DFT results

| Formula | Space group | Case | Theory | Mass-weighted displacement ΔQ between charge states +1 and 0 [amu^½ Å] | Maximum atomic displacement between charge states +1 and 0 [Å] |
|---|---|---|---|---|---|
| monoclinic ZrO2 | P21/c | vanadium (V, which isn't a vacancy) on Zr's site, net spin 0 μB at charge +1 and 1 μB at charge 0 | DD-r2SCAN | 2.51 | 0.32 |